DFT results

r²SCAN run on BiCaRh in Pnma finished: abs. cross section per particle volume (small sphere in water, 400–700 nm) = 21 μm²/μm³, abs. cross section per particle volume (small sphere in water, 700–1350 nm) = 9.4 μm²/μm³
r²SCAN+U run on FeO7SbYb2 in Imma finished: average QTAIM atomic volume of Yb = 12.3 Å3, average QTAIM atomic volume of Fe = 7.7 Å3, average QTAIM atomic volume of Sb = 8.9 Å3, average QTAIM atomic volume of O = 12.8 Å3
r²SCAN run on Li3Pa3Se8Zr in R-3m finished: electric field gradient Vzz at Li = -0.01 ×10²¹ V/m², electric field gradient Vzz at Zr = -0.80 ×10²¹ V/m², Zr quadrupolar asymmetry parameter ηQ = 0.00, magnitude of the Zr quadrupole coupling constant = 3.40 MHz, max. NQR freq. (Zr) = 1.02 MHz
r²SCAN run on Ti2AuN in P63/mmc finished: interband imaginary permittivity ε″ at 3 eV = 13, interband imaginary permittivity ε″ at 5 eV = 8.6